Calculated properties

CdCsF₆NiRb [F4̄3m], AFM, alternating (001) planes | AM05 | net magnetic moment 0.00 μB per atom